DFT results

At the r²SCAN level, BaTa2O6 (barium metatantalate) (#162) ((11-20) in-plane biaxial strain of +3%, no out-of-plane cell relaxation) shows a strain energy per atom of 17.38 meV/atom and an avg. in-plane stress (+ = tension) of 5.539 GPa.
At the r²SCAN+rVV10 level, Hf3PtS3Se5 (P3m1) (+2% biaxial strain in the (0001) plane) shows a strain energy per atom of 9.437 meV/atom and an avg. in-plane stress (+ = tension) of 3.177 GPa.